Calculated properties

## strontium aluminum tantalate (Sr2AlTaO6) in P4/mmm
DFT-r2SCAN results
lattice constant a: 3.932 Å
c: 7.813 Å
crystallographic density D_x: 6.588 g cm⁻³
mean NN distance: 2.084 Å

## LuSc2AlN4 in I4/mmm, at p = 6 GPa
r2SCAN+D3(BJ)-ATM results
V/N: 10.9 Å³/atom

## silver(I) phosphate (Ag3PO4) in C2/c, biaxially strained by -1% in the (010) plane
DFT-PBE results
direction-averaged hole mass m_h (harmonic mean): 1.561 m_e
strain-induced change in total energy: 0.666 meV/atom
half-trace of the in-plane stress tensor (compression negative): -0.616 GPa

## orthorhombic cesium lead tribromide, +2% uniaxial strain parallel to [100]
HSEsol results
calculated band gap: 3.69 eV

## HfTaTi2O8 in Pmmm
revTPSS results
remark: doubtful: the cells may be in different spin or electronic states, so their differences needn't come from the stated change
electronic density of states near the Fermi level (within about 0.4 eV): 0.401 states/eV per atom

## GeSi2O6 in C2, +2% uniaxial strain along [001], other dimensions held
HSE06@PBE results
calculated band gap: 6.63 eV

## NiAuAg6In4 in Cm
DFT-PBEsol results
formation energy per atom: -0.05 eV/atom

## In3AlN4 in R3m, biaxially strained by +1.6% in the (0001) plane
SCAN results
calculated band gap: 0.27 eV